| Compound | Symmetry | System | Functional | Remark | Result |
|---|---|---|---|---|---|
| nickel monosilicide | Pnma, orthorhombic | freestanding [010]-oriented nanowire, 1.65 nm in diameter,, longitudinal transport at 300 K, one 60-atom Ni30Si30 unit per period | RPBE on rescaled r2SCAN geometries | not checked against measurements; partly reconstructed from the ideal cut | ballistic conductance 15.6 G₀; ballistic conductance per unit cross-sectional area 0.548 ×10¹⁵ S/m²; Sharvin conductance per unit area relative to the bulk value 0.972; conductivity ratio σ/σ_bulk assuming equal, constant relaxation times 0.641 |
| chlorine at a Σ = 27 (115)[1-10] symmetrical tilt boundary in an fcc copper bicrystal | - | substitutional at a Cu site 1.0 Å from the GB plane, one solute per 1.00 nm² | DFT-r2SCAN | this method missed its lab check | segregation energy from substitutional solution in bulk copper (negative when the solute is bound) -0.53 eV |
| vapor-phase oxidative addition (OA) step Rh(CH2CHCH2)(CO) + SiH4 → RhH(CH2CHCH2)(SiH3)(CO) | - | - | PBE0-D3(BJ)//ωB97X-D3(BJ) | the same calculation in ωB97M-V missed its lab check on transition metals' reaction enthalpies; the bond is only partly broken in the product | H(products) − H(reactants) at 298 K -136.5 kJ mol⁻¹ |
| AlH2Cp adsorbed on Al/Ir-terminated IrAl(110) | - | - | RPBE//rev-vdW-DF2 | the same calculation in rev-vdW-DF2 missed its lab check; a bond is so stretched that an adsorbate may be little more than its pieces | formation energy (against AlH2Cp(g)) -2.56 eV; formation energy with Al(s), CH4(g) and H2(g) as reference states 4.60 eV |